Relaxed structures from a DFT study of As on Ga's site at the Ga core of the Lomer edge dislocation in GaAs (F-43m)

They can include metastable forms and reference structures, such as a clean host or a free molecule. Learned potentials proposed many of the starting structures, and made any amorphous part.

The defect in the dipole's cell (As281Ga279), relaxed in r2SCAN:
560
Lattice="19.9079 -20.1493 -2.0116 19.9108 20.1493 1.9971 0 0 16.0337" pbc="T T T"
Ga 19.947 -18 -0.009
As 22.043 -16.561 -0.01
As 18.085 -16.493 -0.006
Ga 24.442 -12.287 -0.01
Ga 20.456 -12.242 -0.006
Ga 16.552 -12.146 -0.006
Ga 12.634 -11.986 -0.003
As 26.515 -10.893 -0.011
As 18.537 -10.754 -0.005
As 22.467 -10.809 -0.007
As 10.616 -10.679 0
As 14.642 -10.682 -0.003
Ga 8.628 -6.677 -0.006
Ga 12.612 -6.688 -0.005
Ga 16.507 -6.556 -0.013
Ga 20.393 -6.482 -0.005
Ga 24.404 -6.469 -0.009
Ga 28.492 -6.391 -0.01
Ga 32.567 -6.392 -0.011
As 10.627 -5.372 0.01
As 6.727 -5.222 0
As 14.497 -5.21 -0.013
As 18.372 -5.044 0
As 22.336 -5.029 -0.008
As 26.376 -4.979 -0.007
As 34.682 -4.978 -0.015
As 30.53 -4.874 -0.011
Ga 9.376 -1.201 0.027
Ga 11.804 -1.155 0.032
Ga 5.53 -0.819 0.005
Ga 15.702 -0.817 0.009
Ga 1.529 -0.738 0.001
Ga 19.711 -0.74 -0.005
Ga 23.746 -0.698 -0.005
Ga 37.313 -0.696 -0.016
Ga 27.8 -0.627 -0.011
Ga 33.253 -0.626 -0.011
As 19.549 -19.399 1.995
Ga 18.306 -15.085 1.998
Ga 22.26 -15.138 1.995
As 20.339 -13.659 1.999
As 24.349 -13.739 1.994
As 16.479 -13.519 1.998
Ga 18.537 -9.354 1.995
Ga 22.475 -9.364 1.997
Ga 26.513 -9.402 1.993
Ga 10.617 -9.333 2
Ga 14.635 -9.336 2
As 8.609 -8.012 2.002
As 12.63 -8.018 2.003
As 16.577 -7.923 1.995
As 20.483 -7.902 1.999
As 24.48 -7.929 1.995
As 28.512 -7.889 1.994
Ga 10.618 -4.022 2.005
Ga 6.832 -3.856 2.003
Ga 14.401 -3.852 1.999
Ga 18.185 -3.624 2.001
Ga 22.152 -3.596 1.996
Ga 26.244 -3.519 1.997
Ga 34.814 -3.518 1.99
Ga 30.529 -3.371 1.993
As 8.79 -2.513 2.005
As 12.444 -2.509 1.984
As 5.109 -2.212 2.005
As 16.127 -2.212 2.005
As 20.064 -2.143 1.997
As 24.073 -2.118 1.999
As 36.984 -2.117 1.988
As 28.227 -2.012 1.993
As 32.828 -2.013 1.993
Ga 8.183 1.925 2.011
Ga 13.038 1.933 2.016
Ga 4.052 2.106 2.006
Ga 17.181 2.107 2
Ga 21.198 2.149 2
Ga 25.111 2.214 1.995
Ga 35.943 2.213 1.992
Ga 28.791 2.672 1.997
Ga 32.26 2.671 1.99
As 10.615 3.112 2.004
As 6.242 3.473 2.004
As 14.989 3.469 2
As 19.1 3.586 2
As 23.058 3.659 1.996
As 26.769 3.931 1.997
As 34.284 3.929 1.991
As 30.526 4.271 1.994
Ga 8.606 7.723 2.003
Ga 12.633 7.723 2.002
Ga 16.7 7.854 1.996
Ga 20.689 7.908 1.996
Ga 24.592 8.006 1.997
Ga 28.509 8.164 1.995
As 10.62 9.239 2.001
As 14.632 9.255 2.001
As 18.675 9.336 1.994
As 22.606 9.397 1.997
As 26.503 9.47 1.997
Ga 24.634 13.585 1.994
Ga 16.747 13.683 1.999
Ga 20.757 13.67 1.998
As 18.814 15.123 1.999
As 22.778 15.11 1.997
Ga 19.947 -18 3.999
As 22.043 -16.562 3.998
As 18.085 -16.493 4.002
Ga 24.441 -12.287 3.998
Ga 20.451 -12.236 4.002
Ga 16.551 -12.144 4.001
Ga 12.633 -11.982 4.004
As 26.515 -10.893 3.997
As 22.466 -10.809 4.002
As 10.617 -10.672 4.005
As 14.641 -10.679 4.003
As 18.533 -10.746 4.001
Ga 8.63 -6.67 4.005
Ga 12.604 -6.672 4.004
Ga 16.507 -6.557 4.002
Ga 20.389 -6.476 4.001
Ga 24.403 -6.468 3.999
Ga 28.492 -6.391 3.998
Ga 32.567 -6.392 3.997
As 10.619 -5.359 4.005
As 6.725 -5.219 4.006
As 14.505 -5.216 4.003
As 18.368 -5.039 4.002
As 22.335 -5.027 3.999
As 26.375 -4.979 4.001
As 34.681 -4.978 3.994
As 30.529 -4.873 3.997
Ga 9.397 -1.224 4.004
Ga 11.831 -1.222 4.004
Ga 5.54 -0.816 4.006
Ga 15.692 -0.81 4.003
Ga 1.53 -0.738 4.008
Ga 19.707 -0.737 4.001
Ga 23.745 -0.698 4.003
Ga 37.312 -0.697 3.992
Ga 27.801 -0.627 3.998
Ga 33.252 -0.626 3.997
As 7.744 0.532 4.005
As 13.486 0.532 4.004
As 3.672 0.702 4.008
As 17.563 0.702 4
As 21.597 0.749 4.003
As 25.616 0.839 3.999
As 35.44 0.838 3.996
As 29.281 1.335 4.001
As 31.77 1.335 3.994
Ga 10.618 4.647 4.005
Ga 6.408 4.918 4.007
Ga 14.826 4.919 4.003
Ga 18.884 5.009 4.004
Ga 22.838 5.067 4
Ga 26.678 5.301 4.001
Ga 34.375 5.299 3.996
Ga 30.527 5.569 3.998
As 8.585 6.214 4.005
As 12.65 6.215 4.004
As 16.795 6.406 4.005
As 20.804 6.49 4.001
As 24.665 6.633 4.002
As 28.517 6.834 4
As 32.537 6.834 3.998
Ga 10.621 10.748 4.005
Ga 14.637 10.746 4.006
Ga 18.669 10.781 4.001
Ga 22.604 10.791 4.001
Ga 26.513 10.817 3.999
As 16.667 12.221 4.003
As 20.661 12.245 4.001
As 24.563 12.219 4
As 12.637 12.259 4.005
Ga 22.964 16.523 4.001
Ga 18.998 16.555 4.003
As 21.085 18.006 4.002
As 19.549 -19.399 6.003
Ga 18.307 -15.085 6.006
Ga 22.262 -15.139 6.001
As 20.34 -13.659 6.004
As 24.351 -13.741 6.002
As 16.479 -13.519 6.005
Ga 18.537 -9.354 6.007
Ga 22.475 -9.364 6.005
Ga 26.513 -9.402 6.001
Ga 10.617 -9.333 6.01
Ga 14.636 -9.336 6.007
As 8.609 -8.012 6.009
As 12.63 -8.018 6.005
As 16.578 -7.923 6.01
As 20.483 -7.902 6.004
As 24.48 -7.929 6.003
As 28.512 -7.888 6.002
Ga 10.618 -4.023 6.004
Ga 6.832 -3.855 6.008
Ga 14.402 -3.851 6.007
Ga 18.186 -3.625 6.004
Ga 22.152 -3.596 6.003
Ga 26.244 -3.519 6.005
Ga 34.814 -3.518 5.998
Ga 30.529 -3.371 6.002
As 8.791 -2.513 6.004
As 12.444 -2.51 6.024
As 5.108 -2.212 6.007
As 16.128 -2.212 6.002
As 20.064 -2.143 6.003
As 24.073 -2.118 6.007
As 36.984 -2.117 5.996
As 28.227 -2.012 6.002
As 32.828 -2.013 6.001
Ga 8.183 1.923 6
Ga 13.038 1.933 5.992
Ga 4.052 2.105 6.01
Ga 17.181 2.107 6.002
Ga 21.198 2.149 6.007
Ga 25.111 2.214 6.003
Ga 35.943 2.213 6
Ga 28.791 2.671 6.005
Ga 32.26 2.67 5.999
As 10.615 3.111 6.006
As 6.242 3.472 6.009
As 14.989 3.468 6.006
As 19.1 3.586 6.009
As 23.058 3.658 6.004
As 26.768 3.93 6.005
As 34.284 3.929 5.999
As 30.526 4.271 6.002
Ga 8.606 7.723 6.007
Ga 12.633 7.723 6.007
Ga 16.701 7.854 6.013
Ga 20.69 7.909 6.005
Ga 24.595 8.01 6.005
Ga 28.511 8.168 6.003
As 10.619 9.239 6.009
As 14.632 9.255 6.011
As 18.675 9.336 6.008
As 22.608 9.399 6.006
As 26.506 9.474 6.004
Ga 24.636 13.589 6.004
Ga 16.747 13.683 6.007
Ga 20.757 13.671 6.005
As 18.813 15.123 6.007
As 22.776 15.11 6.004
Ga 19.949 -18 8.007
As 22.046 -16.561 8.006
As 18.087 -16.493 8.01
Ga 24.442 -12.287 8.006
Ga 20.456 -12.241 8.008
Ga 16.552 -12.146 8.009
Ga 12.634 -11.986 8.011
As 26.516 -10.893 8.005
As 18.538 -10.753 8.007
As 22.467 -10.809 8.009
As 10.616 -10.678 8.01
As 14.642 -10.682 8.009
Ga 8.627 -6.676 8.016
Ga 12.612 -6.688 8.012
Ga 16.507 -6.556 8.018
Ga 20.393 -6.482 8.008
Ga 24.404 -6.469 8.007
Ga 28.492 -6.391 8.006
Ga 32.567 -6.391 8.005
As 10.627 -5.373 7.999
As 6.727 -5.221 8.012
As 14.498 -5.209 8.018
As 18.372 -5.044 8.005
As 22.336 -5.029 8.007
As 26.376 -4.979 8.01
As 34.681 -4.978 8.002
As 30.529 -4.873 8.006
Ga 9.378 -1.201 7.982
Ga 11.804 -1.156 7.977
Ga 5.529 -0.82 8.008
Ga 15.703 -0.818 7.997
Ga 1.529 -0.738 8.016
Ga 19.71 -0.74 8.007
Ga 23.746 -0.699 8.011
Ga 37.313 -0.697 8.001
Ga 27.8 -0.627 8.006
Ga 33.252 -0.626 8.006
As 7.728 0.544 8.008
As 13.499 0.545 8.002
As 3.669 0.704 8.016
As 17.564 0.703 8.007
As 21.597 0.75 8.012
As 25.615 0.839 8.007
As 35.44 0.838 8.005
As 29.281 1.335 8.009
As 31.77 1.335 8.003
Ga 10.619 4.653 7.998
Ga 6.41 4.916 8.012
Ga 14.813 4.901 8.016
Ga 18.881 5.008 8.013
Ga 22.836 5.067 8.008
Ga 26.678 5.301 8.008
Ga 34.375 5.299 8.003
Ga 30.527 5.569 8.006
As 8.585 6.215 8.012
As 12.649 6.215 8.013
As 16.786 6.394 8.02
As 20.801 6.489 8.009
As 24.664 6.633 8.008
As 28.517 6.834 8.005
As 32.537 6.834 8.004
Ga 10.62 10.749 8.012
Ga 14.636 10.747 8.014
Ga 18.671 10.785 8.01
Ga 22.605 10.792 8.01
Ga 26.513 10.818 8.008
As 16.668 12.221 8.012
As 20.663 12.248 8.01
As 24.563 12.22 8.008
As 12.637 12.261 8.013
Ga 22.964 16.523 8.007
Ga 18.998 16.555 8.011
As 21.085 18.006 8.01
As 19.556 -19.399 10.012
Ga 18.308 -15.085 10.014
Ga 22.262 -15.138 10.011
As 20.341 -13.66 10.013
As 24.351 -13.74 10.01
As 16.48 -13.52 10.013
Ga 18.547 -9.365 10.011
Ga 22.478 -9.366 10.013
Ga 26.515 -9.403 10.009
Ga 10.615 -9.345 10.016
Ga 14.639 -9.346 10.016
As 8.606 -8.025 10.014
As 12.63 -8.032 10.011
As 16.587 -7.94 10.011
As 20.486 -7.904 10.012
As 24.482 -7.93 10.012
As 28.512 -7.888 10.01
Ga 10.606 -4.084 10.019
Ga 6.816 -3.874 10.023
Ga 14.454 -3.881 10.05
Ga 18.206 -3.644 10.011
Ga 22.157 -3.6 10.012
Ga 26.245 -3.52 10.014
Ga 34.815 -3.518 10.007
Ga 30.53 -3.37 10.01
As 8.809 -2.541 9.968
As 12.441 -2.543 9.986
As 5.115 -2.209 10.017
As 16.148 -2.22 9.999
As 20.068 -2.145 10.011
As 24.074 -2.119 10.015
As 36.987 -2.116 10.005
As 28.227 -2.012 10.011
As 32.83 -2.013 10.01
Ga 8.197 1.933 9.995
Ga 12.991 1.925 9.982
Ga 4.056 2.107 10.017
Ga 17.178 2.102 10.009
Ga 21.195 2.148 10.015
Ga 25.109 2.215 10.011
Ga 35.944 2.214 10.008
Ga 28.791 2.671 10.013
Ga 32.26 2.671 10.007
As 10.608 3.122 10.011
As 14.971 3.443 10.036
As 6.248 3.472 10.02
As 19.095 3.585 10.018
As 23.055 3.658 10.012
As 26.768 3.931 10.012
As 34.284 3.929 10.007
As 30.526 4.271 10.01
Ga 8.607 7.723 10.016
Ga 12.631 7.726 10.016
Ga 16.702 7.859 10.017
Ga 20.689 7.909 10.013
Ga 24.592 8.007 10.013
Ga 28.509 8.164 10.01
As 10.619 9.241 10.017
As 14.631 9.256 10.018
As 18.676 9.339 10.014
As 22.606 9.397 10.013
As 26.503 9.47 10.01
Ga 24.634 13.586 10.013
Ga 16.747 13.683 10.016
Ga 20.758 13.672 10.014
As 18.814 15.123 10.015
As 22.778 15.111 10.012
Ga 19.95 -18 12.017
As 22.047 -16.561 12.014
As 18.087 -16.492 12.019
Ga 24.443 -12.287 12.015
Ga 20.456 -12.242 12.018
Ga 16.554 -12.148 12.018
Ga 12.634 -11.988 12.021
As 26.516 -10.893 12.014
As 18.538 -10.754 12.018
As 22.468 -10.809 12.018
As 10.616 -10.68 12.021
As 14.643 -10.686 12.02
Ga 8.618 -6.699 12.022
Ga 12.608 -6.711 12.02
Ga 16.537 -6.586 12.019
Ga 20.399 -6.485 12.018
Ga 24.407 -6.47 12.016
Ga 28.494 -6.391 12.015
Ga 32.567 -6.391 12.014
As 10.619 -5.397 12.021
As 14.519 -5.263 12.02
As 6.726 -5.232 12.022
As 18.379 -5.046 12.019
As 22.339 -5.03 12.016
As 26.377 -4.979 12.018
As 34.682 -4.978 12.011
As 30.53 -4.873 12.015
Ga 9.198 -1.355 12.022
As 11.858 -1.312 12.021
Ga 15.76 -0.875 12.02
Ga 5.537 -0.825 12.023
Ga 1.536 -0.74 12.025
Ga 19.713 -0.747 12.017
Ga 23.745 -0.7 12.02
Ga 37.317 -0.697 12.009
Ga 27.799 -0.627 12.014
Ga 33.255 -0.626 12.014
As 13.494 0.499 12.021
As 7.776 0.567 12.022
As 3.684 0.708 12.025
As 17.561 0.709 12.018
As 21.593 0.75 12.02
As 25.613 0.84 12.015
As 35.444 0.838 12.013
As 29.281 1.335 12.018
As 31.77 1.335 12.011
Ga 10.619 4.654 12.021
Ga 6.411 4.919 12.023
Ga 14.819 4.918 12.02
Ga 18.881 5.009 12.021
Ga 22.836 5.066 12.016
Ga 26.677 5.3 12.017
Ga 34.376 5.299 12.011
Ga 30.527 5.568 12.014
As 8.586 6.216 12.022
As 12.649 6.218 12.021
As 16.791 6.403 12.021
As 20.801 6.489 12.017
As 24.663 6.632 12.017
As 28.517 6.833 12.014
As 32.537 6.832 12.013
Ga 10.621 10.749 12.022
Ga 14.635 10.747 12.022
Ga 18.67 10.785 12.018
Ga 22.602 10.788 12.018
Ga 26.508 10.809 12.015
As 16.667 12.221 12.02
As 20.662 12.247 12.018
As 24.561 12.216 12.015
As 12.637 12.261 12.022
Ga 22.966 16.519 12.017
Ga 19.001 16.554 12.02
As 21.09 18.007 12.018
As 19.549 -19.398 14.02
Ga 18.308 -15.085 14.024
Ga 22.262 -15.139 14.02
As 20.341 -13.66 14.023
As 24.351 -13.741 14.018
As 16.48 -13.52 14.023
Ga 18.547 -9.365 14.024
Ga 22.478 -9.366 14.023
Ga 26.514 -9.403 14.018
Ga 10.615 -9.346 14.027
Ga 14.639 -9.346 14.024
As 8.607 -8.025 14.03
As 12.629 -8.032 14.029
As 16.586 -7.939 14.028
As 20.485 -7.904 14.024
As 24.482 -7.93 14.021
As 28.512 -7.888 14.019
Ga 10.605 -4.083 14.023
Ga 6.815 -3.874 14.023
Ga 14.453 -3.88 13.99
Ga 18.205 -3.643 14.028
Ga 22.157 -3.6 14.021
Ga 26.245 -3.52 14.022
Ga 34.815 -3.518 14.015
Ga 30.53 -3.37 14.019
As 5.115 -2.209 14.029
As 16.148 -2.22 14.041
As 20.068 -2.145 14.023
As 24.074 -2.118 14.024
As 36.987 -2.116 14.013
As 28.227 -2.012 14.019
As 32.83 -2.012 14.018
Ga 8.197 1.933 14.05
Ga 4.057 2.107 14.033
Ga 17.178 2.102 14.027
Ga 21.195 2.148 14.025
Ga 25.109 2.215 14.02
Ga 35.944 2.214 14.017
Ga 28.791 2.672 14.022
Ga 32.26 2.671 14.015
As 10.607 3.123 14.032
As 14.971 3.444 14.004
As 6.248 3.473 14.026
As 19.095 3.585 14.024
As 23.055 3.658 14.021
As 26.768 3.931 14.021
As 34.284 3.929 14.016
As 30.526 4.271 14.019
Ga 8.608 7.723 14.028
Ga 12.631 7.725 14.027
Ga 16.702 7.859 14.025
Ga 20.688 7.908 14.021
Ga 24.591 8.005 14.022
Ga 28.509 8.162 14.019
As 10.619 9.241 14.026
As 14.631 9.256 14.027
As 18.676 9.338 14.022
As 22.606 9.396 14.022
As 26.503 9.468 14.02
Ga 24.628 13.579 14.02
Ga 16.747 13.683 14.024
Ga 20.756 13.67 14.022
As 18.814 15.123 14.024
As 22.777 15.11 14.021
As 8.807 -2.541 14.075
As 12.44 -2.542 14.056
Ga 12.99 1.926 14.06
As 7.728 0.545 16.036
As 13.499 0.546 16.04
As 3.669 0.704 16.034
As 17.565 0.703 16.028
As 21.596 0.75 16.029
As 25.615 0.84 16.024
As 35.44 0.839 16.021
As 29.281 1.336 16.026
As 31.77 1.335 16.02
Ga 10.619 4.654 16.046
Ga 6.41 4.916 16.034
Ga 14.814 4.9 16.023
Ga 18.881 5.008 16.029
Ga 22.835 5.066 16.025
Ga 26.677 5.3 16.026
Ga 34.375 5.298 16.02
Ga 30.526 5.568 16.023
As 8.585 6.215 16.032
As 12.65 6.215 16.029
As 16.785 6.394 16.023
As 20.801 6.489 16.025
As 24.663 6.632 16.026
As 28.517 6.833 16.024
As 32.537 6.832 16.023
Ga 10.621 10.749 16.031
Ga 14.635 10.747 16.031
Ga 18.67 10.784 16.026
Ga 22.602 10.788 16.026
Ga 26.508 10.809 16.025
As 16.667 12.221 16.028
As 20.662 12.247 16.027
As 24.561 12.215 16.026
As 12.637 12.26 16.03
Ga 22.966 16.519 16.026
Ga 19.001 16.554 16.028
As 21.09 18.006 16.027
